Q: What does HSE give for LiAg3Bi4Zr2O8Se4 in C222?
A: The computed bandgap is 1.49 eV.

Task: estimate the HSE result for the (110) facet of Hf-Cu-Zn compound Hf$_{4}$CuZn$_{3}$ in #123 (6.8 Å film).
Answer: computed bandgap 0.00 eV

Q: What does HSE12s give for a slab model of the (11-20) surface of Ag-Al compound Ag$_{3}$Al (about 9 Å thick)?
A: The computed bandgap is 0.00 eV.

Q: What does r²SCAN give for Ag$_{3}$BiS$_{2}$Se$_{2}$ in #1?
A: The computed bandgap is 0.00 eV.